Calculated properties

We ran rev-vdW-DF2 on monoclinic Ta2ZnBrCl5 [No. 8] and found that its ΔE_mix vs. C2/m Ta2ZnBr6 and C2/m Ta2ZnCl6 is 3.349 meV atom⁻¹.